Calculated properties

Al2Cu4Y [I4/mmm] by PET-MAD-S 1.6 (machine-learned potential) -> E_f -0.4 eV atom⁻¹
AuSbSn [C2] by PBEsol -> E_f -0.1 eV atom⁻¹
half-Heusler InLiSn by optB88-vdW -> density of states N(E) averaged over approximately E_F ± 0.2 eV 0.088 states/eV per atom, Voigt–Reuss–Hill shear modulus 20.28 GPa, E_VRH 50.16 GPa, elastic stiffness constant C11 51.79 GPa, elastic stiffness constant C12 21.74 GPa, elastic stiffness constant C44 24.79 GPa
BaGe2 [P-3m1] by HSE06 -> density of states N(E) averaged over approximately E_F ± 0.2 eV 0.076 states/eV per atom
beta-Cl3NY2 by r2SCAN -> cell parameter a 15.78 angstrom, unit cell dimension b 3.826 angstrom, unit-cell edge length c 10.53 angstrom, density 3.605 g/cm³, average nearest-neighbor distance 2.503 angstrom, conventional unit cell angle β 120.2 °
Hg2PbTe3 [P-3m1], at 2 GPa by PBEsol+D3(BJ) -> theoretical VBM–CBM gap 0.0 eV
B4Fe2Ti [Immm] by PBEsol -> total magnetic moment per atom 0.4 μ_B/atom
YNiAl4Ga2 [R-3m] by PET-OMat-S (machine-learned potential) -> bulk modulus 75 GPa